First-principles data

- Ca2Mg2N (R-3m, rhombohedral): vdW-DF3-opt2 magnetic moment 0.00 μB/atom
- CuVO3 (R3c), gap: HSE06, wavelength: 240, period: 100, width: 30, height: 150: r2SCAN+U with the gap of HSE06, with independent particles thin-film refractive index (n) at λ = 240 nm 2.73, film extinction coefficient at 240 nm 1.45
- LaGaO (Cmcm), (010) surface: DFT (r2SCAN) γ_surf 0.97 J m⁻²
- Sr21Nd6O26 (I4/mmm, tetragonal): DFT (r2SCAN) bulk modulus 97 GPa